Simulation summary

non-crystalline InGaZnO4, O atom (bonded to 1 In and 2 Ga at 1.89 to 2.13 Å), quenched sample no. 6, free of defects by r2SCAN (remark: such values missed their lab check; a learned potential made the glass) → ¹⁷O quadrupolar coupling constant C_Q -4.01 MHz, asymmetry parameter η of the electric field gradient tensor 0.48